[DFT-PBEsol] V4TaZr (F-43m), superlattice with 1/1 periodicity: calculated E_g = 0.00 eV
[WC] YMg2SiGe (Cmmm), superlattice with 1/1 periodicity: calculated E_g = 0.00 eV
[r²SCANh] Hg3ZnS2Te2 (P3m1): calculated E_g = 0.26 eV
[DFT-HSE06] CuNi3Ca2Si2 (P3m1): calculated E_g = 0.00 eV
[DFT-HSE06] FeSrO2 (Cmcm): calculated E_g = 2.50 eV
[DFT-PBEsol] Al2PdNiTc2Ti2 (P-4m2), superlattice with 2/2 periodicity: calculated E_g = 0.00 eV
[BEEF-vdW] Ga2ZnCoSc4 (R-3m): calculated E_g = 0.00 eV
[TPSSh] La2Se3 (lanthanum sesquiselenide) (P21/m): calculated E_g = 1.22 eV [measured: La2Se3 (I-43d): band gap 2.3 eV]
[DFT-HSE06] In2O3 (indium(III) oxide) (P-3m1): calculated E_g = 2.16 eV [measured: In2O3 (bixbyite, Ia-3): band gap 2.9 eV]
[DFT-HSE06] Ge4N4SO (Cm): calculated E_g = 4.15 eV
[HSE06+D3] BSe (boron monoselenide), 2D sheet: calculated E_g = 3.52 eV
[MS-B86bl] Zr3Hf3CN (P3), superlattice with 1/1 periodicity: calculated E_g = 0.00 eV
[DFT-HSE06] Ti6AgAu (Pm-3), 1 + 1 superlattice: calculated E_g = 0.00 eV
[SCAN] TiHfCa2Sb4 (P2/m), superlattice with 1/1 periodicity: calculated E_g = 0.00 eV
[HSE06+D3(BJ)] TaSe2 (tantalum diselenide), 2D sheet, bilayer, 180° twist, Se on top of Se: calculated E_g = 0.00 eV
[MN15] SnPbTe2 (R3m): calculated E_g = 1.66 eV
[DFT-HSE06] NiGe2 (nickel digermanide) (Pnnm): calculated E_g = 0.00 eV
[HISS] PdIrHf2Si2 (Pmc21), superlattice with 1/1 periodicity: calculated E_g = 0.00 eV
[DFT-HSE06] Au3InBiSb (Cmmm), 1 + 1 superlattice: calculated E_g = 0.00 eV
[DFT-HSE06] MgAs2 (I4122): calculated E_g = 1.53 eV
[HSE06+D3(BJ)] ZnSnO3, sheet: calculated E_g = 0.30 eV
[DFT-HSE06] CuDyOSe (P4/nmm) (remark: doubtful): calculated E_g = 2.47 eV
[DFT-HSE06] Mg2CaSe3 (P-3m1): calculated E_g = 3.23 eV
[DFT-r2SCAN] Ni2PtMn (I-4m2) (remark: not the ground state): calculated E_g = 0.00 eV